With HSE06, we obtain for BaMnSO [P21/m] (on the lattice of BaCoSO) a highest Γ-point phonon frequency of the simulation cell of 655.6 1/cm.
Calculations on ordered Cd₀.₅Hg₀.₅SnSe [Pm] with MACE-MPA-0 (machine-learned potential) yield a highest Γ-point phonon frequency of the simulation cell of 145.0 1/cm.
With MACE-MPA-0 (machine-learned potential), we obtain for ordered Hg₀.₂₅Mg₀.₇₅S₀.₂₅Te₀.₇₅ [Amm2] a highest Γ-point phonon frequency of the simulation cell of 299.8 1/cm.
With r²SCAN, we obtain for LaY₃O₆ [Cm] a highest Γ-point phonon frequency of the simulation cell of 590.5 1/cm and a ΔE_mix vs. C2/m Y₂O₃ and C2/m La₂O₃ of 18.97 meV per atom.
Calculations on Al2Ga2As3Sb [Amm2] with GFN1-xTB (tight binding) yield a highest Γ-point phonon frequency of the simulation cell of 350.1 1/cm.
With r²SCAN, we obtain for Rb2KNa3F6 [C2] a highest Γ-point phonon frequency of the simulation cell of 375.4 1/cm.
Calculations on La2BiO3 [C2/m] with MACE-MPA-0 (machine-learned potential) (remark: doubtful) yield a highest Γ-point phonon frequency of the simulation cell of 513.2 1/cm.
With PBEsol, we obtain for MgCd₂Se₃ [Cmc2₁] a highest Γ-point phonon frequency of the simulation cell of 275.5 1/cm.
With r²SCAN, we obtain for AuCuGa₂Te₃Se [Cm] a highest Γ-point phonon frequency of the simulation cell of 226.8 1/cm and a ΔE_mix vs. I4̄2m AuCuGa₂Te₄ and I4̄2m AuCuGa₂Se₄ of 10.16 meV per atom.
With PET-OMAD-S+D3(BJ) (machine-learned potential), we obtain for MgSnSSe [C2/m] a highest Γ-point phonon frequency of the simulation cell of 266.0 1/cm.
Calculations on Hg4Br3Cl3I2 [Fmm2] with rVV10 yield a highest Γ-point phonon frequency of the simulation cell of 213.9 1/cm.
With r²SCAN, we obtain for Ca3AlGa2Si2NbO14 [C2] a highest Γ-point phonon frequency of the simulation cell of 998.0 1/cm and a ΔE_mix vs. P321 Ca₃Al₃Si₂NbO₁₄ and P321 Ca₃Ga₃Si₂NbO₁₄ of 0.337 meV per atom.